Calculated properties

- Si, B_Si–C_i pair, charge +1, atom: C with 1 B at 1.42 Å and 3 Si at 2.04 to 2.05 Å, part of the defect: HSE06 ΔSCF on r2SCAN geometries (remark: such values missed their lab check; one k-point can split like atoms by about 0.3 eV) C 1s core-level binding energy shift relative to substitutional C on the Si site in charge state 0 0.22 eV
- amorphous InGaZnO4 surface with OH at an areal density of 6.9 nm⁻², C atom (in a molecule with no bond to the surface; bonded to 3 H and C; one of 2 alike) of intact adsorbed Ru(EtCp)2, coverage 0.86 per nm²: HSE06 ΔSCF on r2SCAN+rVV10 geometries (remark: not checked against measurements; one small patch, and a learned potential made the glass; the surface is metastable, as it has a lower form) core-level C 1s binding-energy shift (relative to C bonded to 3 H and C in gaseous Ru(EtCp)2) -0.68 eV